Computed values

## Ca₂LaBi₅ (space group No. 139)
r2SCAN+rVV10 results
states at Fermi level with spin-orbit coupling: 0.51 per eV per atom

## V₄Rh₅Zn (space group No. 123)
r²SCAN results
field gradient Vzz (Zn): -0.30 ×10²¹ V/m²
field gradient's asymmetry (Zn): 0.25
quadrupole coupling size (Zn): 0.879 MHz
highest NQR line (Zn): 0.260 MHz

## Cs₆H₂ClF₃ (space group No. 12)
r2SCAN+rVV10 results
quadrupole coupling size (Cl): 0.560 MHz
highest NQR line (Cl): 0.322 MHz

## SrRuB (space group No. 129)
r2SCAN+rVV10 results
mean Bader basin volume (Sr): 31.8 Å³
mean Bader basin volume (Ru): 19.6 Å³
mean Bader basin volume (B): 13.3 Å³

## K₈Na₃Tl₁₃ (space group No. 166)
r²SCAN results
formation energy: -0.20 eV/atom

## AmOS (space group No. 64)
r²SCAN results
nearest neighbours (S–S): 2.10 Å
nearest neighbours (Am–O): 2.34 Å

## Sr₃RhSn₃ (space group No. 12)
r²SCAN results
states at Fermi level with spin-orbit coupling: 0.52 per eV per atom

## Mg2SeS (space group P3m1)
r²SCAN results
distance to the next valence band: 0.00 eV

## TlSmGeS₄ (space group No. 11)
r2SCAN+rVV10 shifted to the HSE06 gap results
remark: 4f levels left out
onset of direct absorption at 1 per μm: 3.34 eV
calculated onset above band gap: 0.48 eV
onset of direct absorption at 10 per μm: 3.93 eV
direct absorption at 589 nm: 0.00 per μm
efficiency of an ideal solar cell 0.5 μm thick by direct absorption: 2.5 %

## Mg₃Cu₄Al₂ (space group No. 12)
r²SCAN results
electrons per atom (filled shells, Cu 3d): 9.8
band centre from the Fermi level (filled shells, Cu 3d): -3.55 eV
electrons per atom (filled shells, Al 3p): 3.2
band centre from the Fermi level (filled shells, Al 3p): -3.48 eV

## Li₆Tl₃In (space group No. 11)
r²SCAN results
nearest neighbours (Li–Tl): 2.84 Å
nearest neighbours (Li–In): 2.90 Å
nearest neighbours (Li–Li): 2.91 Å

## La₂PdPt₃Ga₂ (space group No. 156)
r²SCAN results
mean Bader charge (La): 1.63 e
mean Bader charge (Pd): -0.68 e
mean Bader charge (Pt): -1.16 e
mean Bader charge (Ga): 0.46 e

## Na₃NO₄ (space group No. 61)
r²SCAN results
field gradient Vzz (N): -0.181 ×10²¹ V/m²
field gradient's asymmetry (N): 0.33
quadrupole coupling size (N): 0.089 MHz
highest NQR line (N): 0.074 MHz

## Ta₂Se₃ (space group No. 12)
r2SCAN+rVV10 results
formation energy: -0.86 eV/atom

## TbCu₂Ge₂ (space group No. 139)
r²SCAN results
mean Bader basin volume (Tb): 17.2 Å³
mean Bader basin volume (Cu): 14.0 Å³
mean Bader basin volume (Ge): 19.1 Å³

## Rh₄Si₃Sb (space group No. 6)
r²SCAN results
permittivity at 633 nm (ε1): 17
permittivity at 633 nm (ε2): 18